Calculations on MgLa2CrO6 in R-3 (+1.6% biaxial strain in the (0001) plane) with WC yield a density of states within about 0.2 eV of the Fermi energy of 0.538 states/eV per atom, a spin polarisation of the electronic states near the Fermi level of 100 % and a maximum atom-resolved spin moment of 1.745 μ_B.
With MACE-MPA-0 (machine-learned potential), we obtain for Ca2IrInO6 in C2/m a modulus of rigidity (Hill average) of 44.90 GPa, a VRH-averaged elastic modulus E of 121.3 GPa, a νH of 0.350, a polycrystalline longitudinal sound velocity of 5.582 km/s, a polycrystalline transverse sound velocity of 2.679 km/s and a Debye temperature ΘD from the average sound velocity of 383.1 K.